Simulation summary

With DD-PBE0 on HSE06 geometries, we obtain for Be on C's site next to a vacancy of C in C [Fd-3m] (charge -3, spin 1/2, about Cs symmetry, nucleus: C with 4 C at 1.54 to 1.56 Å, 2.48 Å from the atom with the most spin, mean of 2 alike) an isotropic ¹³C hyperfine coupling a of 17.1 MHz, an axial ¹³C hyperfine coupling b (A∥ = a + 2b) of 2.25 MHz and a net spin on the atom (in its Voronoi cell) of 0.017 electrons.